Relaxed structures from a DFT study of Sb on Se's site in free-standing monolayer 1T-ZrSe2

They can include metastable forms and reference structures, such as a clean host or a free molecule. Learned potentials proposed many of the starting structures, and made any amorphous part.

A slab (SbSe127Zr64, charge +2, net moment 1 μB), relaxed in r2SCAN+rVV10:
192
Lattice="30.3431 0 0 -15.1715 26.2779 0 0 0 19" pbc="T T F"
Se 1.982 1.098 7.58
Se 28.384 1.143 7.631
Se -0.014 4.373 7.747
Se 15.196 23.881 7.689
Se 5.815 1.131 7.819
Se 3.934 4.455 7.765
Se 26.388 4.483 7.816
Se 11.348 24.025 7.815
Se 24.563 1.143 7.881
Se 1.928 7.69 7.907
Se -11.372 24.017 7.882
Se 9.545 1.114 8.03
Se 20.807 1.133 8.048
Se 7.691 4.431 7.985
Se -1.956 7.695 7.954
Se 5.742 7.687 8.005
Se -0.012 10.968 8.015
Se 3.82 10.96 8.03
Se 9.477 20.745 7.989
Se 13.29 20.701 7.99
Se 17.079 20.699 8.034
Se 5.672 20.781 8.041
Se -7.548 24.06 7.994
Se 7.541 24.075 7.951
Se 13.298 1.12 8.125
Se 17.052 1.125 8.132
Se 11.432 4.411 8.129
Se 22.705 4.429 8.073
Se 9.539 7.691 8.125
Se 24.601 7.691 8.101
Se -3.84 10.964 8.104
Se 7.628 10.95 8.108
Se -1.921 14.238 8.108
Se 1.894 14.236 8.071
Se 5.71 14.224 8.089
Se 9.515 14.211 8.148
Se -3.813 17.507 8.144
Se -0.015 17.513 8.107
Se 3.79 17.505 8.08
Se 7.597 17.485 8.08
Se 11.403 17.464 8.113
Se -9.492 20.739 8.092
Se -5.691 20.775 8.108
Se -1.906 20.795 8.116
Se 1.881 20.798 8.09
Se -3.773 24.086 8.087
Se -0.005 24.098 8.11
Se 3.764 24.096 8.063
Se 15.188 4.413 8.192
Se 18.945 4.421 8.17
Se 13.309 7.688 8.22
Se 20.833 7.694 8.215
Se 11.42 10.953 8.204
Se 22.721 10.958 8.21
Se -5.725 14.23 8.183
Se 13.306 14.213 8.222
Se -7.607 17.491 8.184
Se 15.194 17.474 8.177
Se 18.955 17.495 8.211
Se 17.071 7.692 8.255
Se 15.192 10.956 8.274
Se 18.956 10.961 8.282
Se 17.076 14.222 8.273
Se 20.838 14.227 8.25
Zr 15.154 26.179 8.862
Zr 2.017 3.325 9.081
Zr 28.253 3.384 9.104
Zr 3.89 0.027 9.212
Zr 11.341 26.254 9.286
Zr 5.759 3.312 9.417
Zr 0.007 6.571 9.381
Zr 17.057 22.885 9.398
Zr 13.242 22.964 9.402
Zr 24.574 3.268 9.547
Zr 3.821 6.605 9.494
Zr 1.897 9.859 9.537
Zr -9.462 22.995 9.532
Zr 9.456 22.976 9.466
Zr -7.533 26.274 9.521
Zr 7.564 26.256 9.502
Zr 11.405 -0.002 9.649
Zr 9.513 3.291 9.626
Zr -3.818 6.631 9.588
Zr 7.616 6.588 9.62
Zr -1.884 9.866 9.572
Zr 5.705 9.87 9.612
Zr 0.003 13.145 9.633
Zr 3.793 13.139 9.627
Zr 5.684 16.417 9.65
Zr 3.786 19.699 9.636
Zr 7.571 19.696 9.601
Zr 11.36 19.696 9.591
Zr -5.673 22.986 9.628
Zr 5.671 22.979 9.583
Zr 3.787 26.268 9.648
Zr 13.284 3.287 9.728
Zr 17.059 3.283 9.744
Zr 20.826 3.284 9.672
Zr 11.397 6.576 9.737
Zr 22.744 6.575 9.724
Zr -5.704 9.877 9.713
Zr 9.495 9.858 9.724
Zr -3.788 13.144 9.696
Zr 7.589 13.144 9.685
Zr -5.684 16.425 9.741
Zr -1.895 16.423 9.689
Zr 1.896 16.421 9.652
Zr 9.476 16.42 9.684
Zr 13.266 16.405 9.75
Zr -11.354 19.687 9.733
Zr -7.572 19.712 9.692
Zr -3.785 19.704 9.697
Zr 0.001 19.703 9.671
Zr 15.139 19.671 9.678
Zr -1.889 22.987 9.673
Zr 1.891 22.985 9.656
Zr 0.008 26.272 9.695
Zr 15.179 6.573 9.806
Zr 18.962 6.575 9.799
Zr 13.282 9.857 9.817
Zr 20.854 9.856 9.825
Zr -7.586 13.146 9.796
Zr 11.378 13.134 9.773
Zr 15.174 13.138 9.844
Zr -9.476 16.417 9.794
Zr 17.067 16.419 9.814
Zr 17.068 9.857 9.856
Zr 18.962 13.139 9.86
Se 3.73 2.178 10.842
Se 13.384 25.307 10.751
Se 26.712 2.17 10.868
Se -1.83 5.292 10.917
Se 1.858 5.291 10.882
Se -13.397 25.496 10.851
Se 11.411 21.981 11.05
Se 15.165 22.026 11.046
Se 9.573 25.212 10.981
Se -9.581 25.262 10.983
Se 22.823 2.139 11.143
Se 7.518 2.187 11.083
Se 5.642 5.42 11.063
Se 0.019 8.65 11.06
Se 3.761 8.692 11.113
Se 7.631 21.932 11.114
Se -11.453 22.034 11.111
Se 5.746 25.177 11.145
Se 11.346 2.176 11.234
Se 24.719 5.412 11.157
Se 9.441 5.451 11.224
Se -3.73 8.707 11.193
Se 7.546 8.735 11.217
Se -1.866 11.992 11.199
Se 1.896 11.986 11.162
Se 5.664 12.015 11.208
Se 0.014 15.302 11.224
Se 3.792 15.31 11.209
Se 7.57 15.334 11.24
Se 1.909 18.607 11.221
Se 5.702 18.624 11.196
Se 9.482 18.655 11.193
Se 13.245 18.68 11.241
Se -3.812 21.918 11.233
Se 0.007 21.897 11.235
Se 3.822 21.901 11.192
Se -7.631 21.962 11.184
Se -5.74 25.204 11.166
Se -1.911 25.18 11.241
Se 1.917 25.17 11.234
Sb 0.561 1.572 11.338
Se 15.172 2.168 11.29
Se 19 2.157 11.256
Se 17.077 5.445 11.348
Se 20.898 5.43 11.295
Se 13.254 5.453 11.323
Se 11.346 8.745 11.325
Se 22.806 8.732 11.316
Se -5.647 12.024 11.303
Se 9.449 12.043 11.293
Se -7.566 15.345 11.346
Se -3.771 15.317 11.276
Se 11.353 15.359 11.302
Se -5.692 18.64 11.277
Se -1.889 18.612 11.253
Se -9.482 18.671 11.308
Se 17.043 18.685 11.292
Se 15.161 8.746 11.393
Se 18.983 8.739 11.394
Se 20.889 12.045 11.39
Se 13.249 12.052 11.377
Se 17.065 12.051 11.42
Se 15.147 15.365 11.368
Se 18.971 15.363 11.387

A slab (SbSe71Zr36, charge +1, net moment 2 μB), relaxed in rev-vdW-DF2:
108
Lattice="22.6628 0 0 -11.3314 19.6266 0 0 0 19" pbc="T T F"
Se 1.93 1.067 7.716
Se 20.736 1.065 7.708
Se 0.003 4.407 7.71
Se 3.884 4.42 7.836
Se 18.781 4.423 7.831
Se 11.334 17.324 7.836
Se 5.714 1.114 7.889
Se 16.949 1.115 7.882
Se -1.934 7.661 7.884
Se 1.937 7.661 7.884
Se 0.001 10.911 7.932
Se -7.551 17.392 7.889
Se -3.77 17.442 7.935
Se 3.771 17.441 7.931
Se 7.554 17.389 7.883
Se 9.457 1.122 7.975
Se 13.205 1.122 7.973
Se 7.588 4.387 8
Se 11.332 4.388 8.041
Se 15.077 4.388 7.997
Se 5.707 7.647 7.999
Se 16.959 7.647 7.998
Se -3.812 10.9 7.974
Se 3.814 10.9 7.973
Se 7.58 10.889 8.041
Se 15.086 10.89 8.042
Se -5.686 14.146 7.976
Se 5.687 14.145 7.973
Se 9.451 14.131 7.999
Se 13.215 14.133 8.001
Se -1.897 14.169 7.954
Se 1.898 14.169 7.952
Se 0 17.455 7.953
Se 9.457 7.64 8.067
Se 13.208 7.64 8.067
Se 11.333 10.888 8.068
Zr 1.925 3.292 9.181
Zr 20.738 3.291 9.172
Zr 11.333 19.586 9.179
Zr 0.002 6.567 9.382
Zr -7.531 19.613 9.392
Zr 7.534 19.613 9.38
Zr 5.671 3.262 9.52
Zr 16.992 3.263 9.515
Zr -3.771 6.55 9.516
Zr 3.775 6.551 9.518
Zr -1.886 9.821 9.507
Zr 1.888 9.822 9.506
Zr 0.001 13.087 9.527
Zr -9.433 16.354 9.521
Zr -5.656 16.351 9.511
Zr -1.884 16.353 9.529
Zr 1.886 16.353 9.527
Zr 5.658 16.351 9.506
Zr 9.434 16.356 9.517
Zr -3.768 19.62 9.511
Zr 3.772 19.62 9.505
Zr 9.443 3.271 9.605
Zr 13.22 3.271 9.604
Zr 7.557 6.542 9.628
Zr 15.108 6.543 9.627
Zr -5.666 9.813 9.605
Zr 5.668 9.813 9.605
Zr -7.554 13.084 9.607
Zr -3.774 13.084 9.552
Zr 3.777 13.084 9.55
Zr 7.557 13.084 9.604
Zr 11.332 13.082 9.629
Zr 0.002 19.624 9.551
Zr 11.333 6.544 9.662
Zr 9.446 9.811 9.662
Zr 13.219 9.812 9.663
Se 3.648 2.176 10.96
Se 19.02 2.173 10.951
Se -1.816 5.338 10.952
Se 1.819 5.342 10.956
Se 0.001 8.665 11.05
Se 5.717 18.565 11.049
Se -9.505 18.653 10.959
Se 9.502 18.652 10.954
Se 7.507 2.16 11.129
Se 15.16 2.159 11.124
Se 5.612 5.421 11.127
Se 17.055 5.418 11.124
Se -3.732 8.689 11.126
Se 3.735 8.69 11.126
Se -1.877 11.978 11.113
Se 1.88 11.979 11.112
Se -7.56 15.317 11.129
Se -3.783 15.28 11.115
Se 0.002 15.264 11.113
Se 3.786 15.281 11.112
Se 7.562 15.318 11.125
Se 11.331 15.329 11.127
Se -1.904 18.534 11.114
Se 1.908 18.534 11.112
Se -5.714 18.564 11.056
Se 11.334 2.157 11.168
Se 9.426 5.431 11.214
Se 13.239 5.43 11.213
Se 7.529 8.717 11.213
Se 11.333 8.722 11.247
Se 15.137 8.716 11.213
Se -5.644 12.004 11.17
Se 5.647 12.005 11.168
Se 9.435 12.019 11.214
Se 13.229 12.019 11.215
Sb -0.011 2.183 11.292

A slab (SbSe127Zr64, charge +1, net moment 2 μB), relaxed in r2SCAN+rVV10:
192
Lattice="30.3431 0 0 -15.1715 26.2779 0 0 0 19" pbc="T T F"
Se 1.925 1.079 7.7
Se 28.418 1.078 7.701
Se 0 4.413 7.702
Se 3.886 4.434 7.796
Se 26.458 4.434 7.798
Se 15.171 23.98 7.796
Se 5.731 1.115 7.856
Se 9.503 1.117 7.947
Se 24.612 1.114 7.86
Se -1.934 7.691 7.862
Se 1.934 7.692 7.861
Se 0.001 10.962 7.915
Se -9.491 20.774 7.949
Se -5.694 20.793 7.946
Se -1.897 20.803 7.946
Se 1.9 20.803 7.949
Se -11.375 24.042 7.857
Se 11.374 24.042 7.86
Se -7.575 24.081 7.907
Se -3.787 24.097 7.945
Se 3.789 24.096 7.949
Se 7.575 24.081 7.913
Se 13.282 1.118 7.984
Se 17.064 1.118 7.986
Se 20.842 1.117 7.951
Se 7.614 4.403 7.957
Se 11.389 4.401 8.015
Se 15.173 4.401 8.034
Se 18.956 4.401 8.018
Se 22.73 4.403 7.96
Se 5.723 7.678 7.96
Se 9.5 7.675 8.032
Se 20.844 7.675 8.035
Se 24.62 7.678 7.961
Se 7.609 10.947 8.02
Se 22.735 10.946 8.021
Se -3.822 10.955 7.954
Se 3.822 10.956 7.955
Se -5.711 14.226 7.99
Se -1.906 14.232 7.952
Se 1.908 14.233 7.954
Se 5.712 14.227 7.992
Se 9.5 14.224 8.039
Se 20.844 14.223 8.037
Se -7.602 17.501 7.988
Se -3.804 17.51 7.96
Se 0.001 17.514 7.95
Se 3.805 17.511 7.963
Se 7.603 17.502 7.992
Se 11.392 17.499 8.02
Se 15.172 17.498 8.034
Se 18.951 17.499 8.018
Se 5.695 20.793 7.952
Se 9.491 20.774 7.953
Se 13.28 20.767 7.96
Se 17.062 20.767 7.958
Se 0.002 24.101 7.957
Se 13.281 7.675 8.067
Se 17.064 7.675 8.068
Se 11.391 10.949 8.068
Se 15.172 10.949 8.085
Se 18.953 10.948 8.069
Se 13.282 14.224 8.069
Se 17.062 14.223 8.069
Zr 1.952 3.317 9.146
Zr 28.391 3.317 9.147
Zr 15.172 26.213 9.146
Zr 0.001 6.589 9.347
Zr -11.361 26.268 9.343
Zr 11.362 26.268 9.345
Zr 11.383 -0.002 9.523
Zr 15.172 -0.001 9.54
Zr 18.961 -0.002 9.527
Zr 5.71 3.279 9.462
Zr 9.491 3.285 9.546
Zr 20.853 3.285 9.549
Zr 24.634 3.279 9.465
Zr -3.797 6.589 9.466
Zr 3.798 6.589 9.465
Zr -1.894 9.865 9.469
Zr 1.895 9.865 9.469
Zr -3.793 13.143 9.531
Zr 0 13.147 9.505
Zr 3.794 13.143 9.532
Zr -5.688 16.424 9.544
Zr -1.896 16.426 9.517
Zr 1.897 16.426 9.519
Zr 5.689 16.424 9.548
Zr -11.375 19.701 9.548
Zr -7.582 19.706 9.525
Zr -3.79 19.707 9.513
Zr 0 19.708 9.509
Zr 3.791 19.707 9.518
Zr 7.583 19.706 9.531
Zr -13.26 22.979 9.463
Zr -9.471 22.989 9.462
Zr -5.681 22.989 9.496
Zr -1.894 22.992 9.511
Zr 1.895 22.992 9.514
Zr 5.682 22.989 9.502
Zr 9.472 22.988 9.467
Zr 13.261 22.979 9.464
Zr -7.576 26.271 9.461
Zr 7.577 26.271 9.466
Zr 13.278 3.285 9.582
Zr 17.066 3.285 9.584
Zr 7.591 6.572 9.564
Zr 11.381 6.571 9.614
Zr 15.172 6.571 9.632
Zr 18.963 6.572 9.616
Zr 22.753 6.572 9.566
Zr -5.694 9.861 9.552
Zr 5.695 9.861 9.552
Zr 9.486 9.854 9.617
Zr 13.277 9.854 9.649
Zr 17.068 9.855 9.65
Zr 20.858 9.855 9.618
Zr -7.587 13.141 9.588
Zr 7.588 13.141 9.589
Zr 11.38 13.138 9.635
Zr 15.172 13.138 9.65
Zr 18.964 13.138 9.635
Zr -9.481 16.421 9.586
Zr 9.482 16.421 9.589
Zr 13.277 16.421 9.617
Zr 17.068 16.421 9.617
Zr 11.376 19.7 9.551
Zr 15.172 19.703 9.565
Se 3.671 2.192 10.894
Se 26.674 2.192 10.896
Se -1.837 5.365 10.897
Se 1.838 5.365 10.896
Se -13.338 25.288 10.894
Se 13.34 25.288 10.895
Se 0.001 8.698 10.994
Se -9.533 25.213 10.987
Se 9.535 25.213 10.992
Se 7.536 2.173 11.055
Se 11.359 2.171 11.116
Se 15.171 2.171 11.135
Se 18.984 2.172 11.119
Se 22.808 2.174 11.059
Se 5.638 5.443 11.052
Se 24.706 5.444 11.054
Se 9.456 5.453 11.139
Se 20.888 5.453 11.142
Se -3.753 8.722 11.061
Se 3.755 8.722 11.061
Se 7.556 8.745 11.142
Se 22.789 8.745 11.144
Se -5.664 12.035 11.123
Se -1.884 12.019 11.067
Se 1.884 12.018 11.068
Se 5.665 12.034 11.124
Se -7.57 15.338 11.139
Se -3.781 15.327 11.097
Se 0 15.321 11.08
Se 3.781 15.327 11.099
Se 7.571 15.337 11.141
Se -9.476 18.64 11.119
Se -5.685 18.626 11.093
Se -1.895 18.616 11.079
Se 1.894 18.615 11.081
Se 5.686 18.625 11.098
Se 9.478 18.639 11.123
Se 13.272 18.647 11.143
Se 17.073 18.647 11.141
Se -7.6 21.922 11.06
Se -3.8 21.903 11.073
Se -0.001 21.897 11.078
Se 3.8 21.903 11.077
Se 7.602 21.922 11.066
Se -11.389 21.951 11.056
Se 11.391 21.95 11.059
Se 15.173 21.959 11.052
Se -5.716 25.184 11.059
Se -1.904 25.174 11.091
Se 1.904 25.174 11.093
Se 5.717 25.185 11.064
Se 13.267 5.455 11.174
Se 17.076 5.455 11.176
Se 11.364 8.749 11.193
Se 18.98 8.749 11.194
Se 15.172 8.75 11.21
Se 9.463 12.045 11.178
Se 13.269 12.047 11.21
Se 17.075 12.048 11.211
Se 20.881 12.046 11.179
Se 11.368 15.345 11.178
Se 15.172 15.347 11.194
Se 18.977 15.346 11.177
Sb 0.001 2.189 11.3

A slab (SbSe71Zr36, net moment 1 μB), relaxed in rev-vdW-DF2:
108
Lattice="22.6628 0 0 -11.3314 19.6266 0 0 0 19" pbc="T T F"
Se 1.899 1.086 7.731
Se 20.751 1.088 7.746
Se -0.008 4.392 7.75
Se 5.681 1.102 7.79
Se 9.445 1.104 7.824
Se 13.216 1.105 7.829
Se 16.98 1.102 7.807
Se 3.813 4.378 7.769
Se 7.564 4.361 7.827
Se 15.11 4.365 7.849
Se 18.865 4.371 7.801
Se -1.905 7.645 7.8
Se 1.894 7.649 7.781
Se 5.681 7.639 7.808
Se 9.457 7.622 7.836
Se 16.99 7.629 7.84
Se -3.789 10.905 7.819
Se -0.002 10.907 7.803
Se 3.784 10.909 7.802
Se 7.566 10.891 7.817
Se 11.341 10.888 7.824
Se 15.108 10.89 7.836
Se -5.673 14.168 7.811
Se -1.893 14.176 7.809
Se 1.887 14.177 7.806
Se 5.667 14.17 7.8
Se 9.438 14.153 7.794
Se 13.229 14.159 7.805
Se -7.551 17.432 7.776
Se -3.773 17.444 7.804
Se 3.774 17.446 7.806
Se 7.543 17.437 7.774
Se 11.332 17.396 7.754
Se -0.002 17.454 7.813
Se 11.338 4.361 7.852
Se 13.224 7.622 7.853
Zr -0.002 0.004 9.273
Zr -1.874 3.264 9.317
Zr 1.88 3.273 9.283
Zr -7.548 19.612 9.339
Zr 7.553 0.003 9.385
Zr 15.114 0 9.392
Zr 5.644 3.272 9.393
Zr 9.436 3.273 9.426
Zr 13.222 3.272 9.435
Zr 17.015 3.263 9.415
Zr -3.757 6.538 9.405
Zr 0.01 6.549 9.372
Zr 3.76 6.537 9.37
Zr 7.548 6.543 9.406
Zr 11.332 6.547 9.439
Zr 15.117 6.539 9.441
Zr -5.665 9.81 9.42
Zr -1.886 9.813 9.387
Zr 1.891 9.817 9.381
Zr 5.664 9.807 9.392
Zr 9.436 9.816 9.406
Zr 13.221 9.814 9.425
Zr -7.561 13.093 9.405
Zr -3.776 13.078 9.398
Zr 0.001 13.089 9.385
Zr 3.784 13.078 9.391
Zr 7.563 13.096 9.386
Zr 11.328 13.084 9.383
Zr 5.665 16.348 9.381
Zr -5.667 16.351 9.38
Zr -1.892 16.356 9.392
Zr 1.889 16.354 9.389
Zr 9.449 16.374 9.358
Zr 13.205 16.369 9.371
Zr 0.003 19.623 9.405
Zr 7.556 19.606 9.364
Se 3.724 2.168 10.938
Se 1.879 5.453 10.932
Se 9.436 18.537 10.927
Se -9.446 18.564 10.927
Se 7.531 2.17 10.985
Se 11.328 2.172 11.002
Se 15.128 2.164 10.997
Se 18.941 2.164 10.956
Se -1.856 5.433 10.951
Se 5.648 5.448 10.97
Se 9.43 5.45 11.005
Se 13.225 5.445 11.02
Se 17.02 5.441 10.998
Se -3.76 8.719 10.987
Se 0.006 8.726 10.963
Se 3.775 8.719 10.964
Se 7.549 8.725 10.988
Se 11.329 8.726 11.007
Se 15.117 8.728 11.012
Se -5.662 12.002 10.987
Se -1.887 11.998 10.973
Se 1.89 11.994 10.968
Se 5.665 11.996 10.968
Se 9.446 12.001 10.978
Se 13.213 12.005 10.988
Se -7.56 15.279 10.969
Se -3.783 15.274 10.972
Se 0.001 15.263 10.973
Se 3.781 15.268 10.969
Se 7.56 15.266 10.959
Se 11.329 15.277 10.953
Se -5.686 18.542 10.951
Se -1.897 18.534 10.976
Se 1.889 18.531 10.978
Se 5.676 18.531 10.962
Sb 0.034 2.139 11.269

A slab (SbSe127Zr64, net moment 1 μB), relaxed in r2SCAN+rVV10:
192
Lattice="30.3431 0 0 -15.1715 26.2779 0 0 0 19" pbc="T T F"
Se 1.901 1.091 7.733
Se -0.01 4.414 7.747
Se 5.705 1.11 7.816
Se 24.637 1.108 7.843
Se 28.423 1.092 7.753
Se 3.838 4.411 7.774
Se 26.53 4.393 7.827
Se -1.914 7.683 7.826
Se 1.902 7.692 7.795
Se 5.718 7.683 7.834
Se -0.006 10.966 7.835
Se 3.804 10.965 7.836
Se -9.482 20.791 7.849
Se 9.474 20.79 7.834
Se 13.268 20.764 7.816
Se 17.074 20.775 7.828
Se 15.168 24.02 7.755
Se -11.375 24.068 7.796
Se -7.58 24.089 7.844
Se 7.572 24.091 7.846
Se 11.36 24.074 7.793
Se 9.49 1.106 7.872
Se 13.277 1.105 7.9
Se 17.066 1.106 7.905
Se 20.852 1.109 7.887
Se 7.596 4.383 7.862
Se 11.383 4.382 7.903
Se 15.176 4.382 7.921
Se 18.97 4.383 7.921
Se 22.762 4.383 7.9
Se 9.499 7.662 7.884
Se 13.285 7.659 7.917
Se 17.074 7.658 7.93
Se 20.863 7.658 7.922
Se 24.643 7.663 7.886
Se 11.393 10.94 7.893
Se 15.181 10.936 7.914
Se 18.967 10.938 7.919
Se 22.75 10.943 7.903
Se -3.81 10.956 7.867
Se 7.604 10.953 7.865
Se -5.699 14.233 7.883
Se -1.906 14.242 7.863
Se 1.897 14.244 7.853
Se 5.697 14.237 7.857
Se 9.491 14.225 7.872
Se 13.284 14.216 7.884
Se 17.073 14.217 7.897
Se 20.859 14.224 7.898
Se -7.59 17.512 7.877
Se -3.8 17.521 7.873
Se -0.005 17.526 7.866
Se 3.793 17.523 7.861
Se 7.587 17.513 7.856
Se 11.379 17.496 7.855
Se 15.177 17.493 7.858
Se 18.966 17.502 7.873
Se -5.691 20.803 7.867
Se -1.9 20.811 7.875
Se 1.891 20.812 7.871
Se 5.683 20.804 7.858
Se -3.791 24.097 7.876
Se -0.003 24.099 7.887
Se 3.785 24.098 7.877
Zr 1.895 3.308 9.245
Zr 15.161 26.253 9.241
Zr -1.879 3.286 9.295
Zr 13.274 22.992 9.349
Zr -11.386 26.27 9.328
Zr 7.575 0.001 9.405
Zr 11.372 0.002 9.45
Zr 5.677 3.293 9.4
Zr 24.669 3.275 9.44
Zr -3.771 6.57 9.42
Zr 0.012 6.589 9.366
Zr 3.78 6.575 9.362
Zr 7.58 6.577 9.427
Zr -1.892 9.861 9.402
Zr 1.902 9.867 9.384
Zr 5.687 9.853 9.41
Zr 9.481 9.856 9.446
Zr -3.792 13.141 9.439
Zr 0.001 13.146 9.414
Zr 3.796 13.145 9.417
Zr 7.586 13.138 9.432
Zr 11.378 13.137 9.449
Zr -5.691 16.424 9.445
Zr -1.898 16.428 9.433
Zr 1.896 16.428 9.424
Zr 5.69 16.424 9.426
Zr 9.484 16.423 9.428
Zr 13.272 16.418 9.431
Zr 17.068 16.42 9.444
Zr -7.59 19.708 9.431
Zr -3.796 19.711 9.437
Zr -0.002 19.712 9.436
Zr 3.792 19.71 9.427
Zr 7.586 19.703 9.417
Zr 11.382 19.709 9.399
Zr 15.166 19.699 9.395
Zr 18.957 19.709 9.419
Zr -9.489 22.992 9.393
Zr -5.694 22.995 9.427
Zr -1.9 22.996 9.446
Zr 1.895 22.995 9.445
Zr 5.689 22.991 9.425
Zr 9.481 22.981 9.389
Zr 17.055 22.989 9.366
Zr 7.593 26.272 9.418
Zr 11.382 26.256 9.364
Zr 15.171 0.001 9.465
Zr 18.969 -0.001 9.457
Zr 9.474 3.288 9.452
Zr 13.272 3.285 9.478
Zr 17.071 3.284 9.485
Zr 20.87 3.282 9.475
Zr 11.376 6.57 9.472
Zr 15.174 6.568 9.494
Zr 18.972 6.567 9.496
Zr 22.772 6.566 9.479
Zr -5.682 9.85 9.453
Zr 13.276 9.852 9.478
Zr 17.071 9.851 9.491
Zr 20.866 9.851 9.484
Zr -7.584 13.137 9.463
Zr 15.173 13.136 9.468
Zr 18.967 13.136 9.473
Zr -9.484 16.424 9.451
Se 3.709 2.186 10.906
Se 26.634 2.173 10.937
Se -1.852 5.444 10.928
Se 1.893 5.475 10.897
Se 0.012 8.755 10.949
Se 11.386 21.901 10.946
Se 15.165 21.909 10.935
Se -13.297 25.213 10.892
Se -9.52 25.195 10.941
Se 13.282 25.174 10.894
Se 7.545 2.187 10.984
Se 11.36 2.186 11.025
Se 15.169 2.184 11.041
Se 18.977 2.18 11.037
Se 22.791 2.172 11.009
Se 5.66 5.475 10.959
Se 9.461 5.475 11.015
Se 13.266 5.471 11.046
Se 20.879 5.465 11.047
Se 24.693 5.461 11.007
Se -3.765 8.752 10.991
Se 3.784 8.757 10.952
Se 7.571 8.76 10.995
Se 11.367 8.762 11.031
Se 22.778 8.757 11.037
Se -5.676 12.044 11.016
Se -1.886 12.041 10.984
Se 1.897 12.04 10.971
Se 5.683 12.044 10.984
Se 9.475 12.046 11.009
Se 13.27 12.049 11.03
Se 17.069 12.049 11.043
Se 20.869 12.047 11.039
Se -7.583 15.335 11.018
Se -3.789 15.332 11.004
Se 0.002 15.328 10.99
Se 3.792 15.329 10.988
Se 7.584 15.331 10.993
Se 11.377 15.334 11.003
Se 15.167 15.337 11.013
Se 18.963 15.337 11.022
Se -9.49 18.625 10.999
Se -5.695 18.621 11.003
Se -1.899 18.616 11.001
Se 1.898 18.614 10.995
Se 5.692 18.616 10.989
Se 9.485 18.617 10.98
Se 13.275 18.622 10.976
Se 17.058 18.625 10.986
Se -11.397 21.918 10.958
Se -7.606 21.91 10.982
Se -3.805 21.902 11.002
Se -0.002 21.898 11.008
Se 3.799 21.897 10.998
Se 7.598 21.899 10.975
Se -5.715 25.186 10.992
Se -1.907 25.181 11.018
Se 1.9 25.178 11.02
Se 5.706 25.176 10.999
Se 9.507 25.175 10.955
Se 17.072 5.468 11.056
Se 15.169 8.76 11.053
Se 18.973 8.758 11.056
Sb 0.055 2.132 11.267

A slab (SbSe71Zr36, charge -1), relaxed in rev-vdW-DF2:
108
Lattice="22.6628 0 0 -11.3314 19.6266 0 0 0 19" pbc="T T F"
Se 5.653 1.077 7.748
Se 9.438 1.076 7.721
Se 13.224 1.077 7.721
Se 17.009 1.077 7.748
Se 7.545 4.347 7.708
Se 11.332 4.349 7.696
Se 15.119 4.347 7.708
Se -1.871 7.628 7.746
Se 1.871 7.628 7.747
Se 5.648 7.631 7.708
Se 9.437 7.629 7.677
Se 13.226 7.628 7.678
Se 17.013 7.631 7.708
Se -3.764 10.907 7.72
Se 0 10.903 7.736
Se 3.764 10.907 7.72
Se 7.543 10.91 7.696
Se 11.332 10.91 7.677
Se 15.119 10.91 7.696
Se -5.656 14.185 7.721
Se -1.886 14.176 7.73
Se 1.887 14.176 7.73
Se 5.656 14.185 7.721
Se 9.436 14.189 7.707
Se 13.227 14.19 7.707
Se -3.778 17.446 7.738
Se 0 17.443 7.73
Se 3.778 17.447 7.738
Se -7.548 17.464 7.748
Se 7.549 17.463 7.747
Se 1.879 1.095 7.817
Se 20.784 1.096 7.817
Se 3.752 4.347 7.758
Se 18.913 4.346 7.758
Se 0.001 4.35 7.817
Se 11.332 17.475 7.756
Zr 7.551 0.005 9.324
Zr 11.332 0.005 9.31
Zr 15.114 0.005 9.323
Zr 5.631 3.268 9.31
Zr 9.429 3.271 9.284
Zr 13.229 3.27 9.285
Zr 17.025 3.271 9.308
Zr -3.76 6.515 9.309
Zr 3.762 6.514 9.311
Zr 7.548 6.538 9.263
Zr 11.332 6.538 9.254
Zr 15.115 6.539 9.265
Zr -5.66 9.804 9.284
Zr -1.893 9.806 9.321
Zr 1.893 9.806 9.321
Zr 5.66 9.804 9.285
Zr 9.439 9.815 9.254
Zr 13.223 9.817 9.254
Zr -7.56 13.096 9.285
Zr -3.781 13.082 9.311
Zr 0.001 13.081 9.313
Zr 3.782 13.082 9.312
Zr 7.561 13.096 9.285
Zr 11.331 13.094 9.264
Zr -9.459 16.385 9.307
Zr -5.674 16.357 9.323
Zr -1.89 16.356 9.313
Zr 1.891 16.357 9.314
Zr 5.675 16.356 9.323
Zr 9.46 16.387 9.307
Zr 0.001 0.037 9.435
Zr 3.771 0.004 9.369
Zr 18.893 0.006 9.368
Zr -1.861 3.255 9.434
Zr 1.857 3.255 9.431
Zr 0.001 6.537 9.368
Se 11.331 8.723 10.834
Se 7.572 2.189 10.887
Se 11.332 2.19 10.871
Se 15.092 2.19 10.887
Se 5.682 5.462 10.88
Se 9.446 5.462 10.85
Se 13.215 5.462 10.851
Se 16.981 5.461 10.88
Se -3.793 8.735 10.886
Se 3.793 8.735 10.886
Se 7.566 8.721 10.851
Se 15.097 8.721 10.851
Se 0 8.752 10.917
Se -5.675 11.989 10.871
Se -1.892 12 10.895
Se 1.891 12 10.896
Se 5.675 11.989 10.871
Se 9.45 11.985 10.851
Se 13.213 11.984 10.851
Se -7.553 15.246 10.887
Se 7.553 15.246 10.887
Se 11.332 15.246 10.88
Se -3.773 15.259 10.896
Se 0 15.265 10.895
Se 3.773 15.259 10.897
Se -5.641 18.521 10.919
Se -1.881 18.536 10.896
Se 1.881 18.536 10.896
Se 5.641 18.522 10.918
Se 3.835 2.167 10.954
Se 18.829 2.168 10.953
Se -1.906 5.508 10.952
Se 1.905 5.508 10.953
Se -9.402 18.493 10.953
Se 9.402 18.492 10.953
Sb 0.002 2.179 11.323
